At the a dielectric-dependent hybrid + SOC level, a PbTiO3/KTa0.5Nb0.5O3 heterostructure grown on PbTiO3(001) (remark: this method failed a lab check: barrier for electrons) shows an electron barrier from the first layer into the second of -0.249 eV.
According to r²SCAN, NiGe(001)/Ge(001) interface with Te substituted for Ge (1.03×10¹⁴ cm⁻²) (remark: the contact is strongly strained; the reference site may not be converged; an idealized interface; this method failed its lab check) has a segregation energy (from the interior of Ge) of -2.45 eV, a segregation energy (from the interior of NiGe) of -1.31 eV and a partition energy (inside NiGe less inside Ge) of -1.14 eV.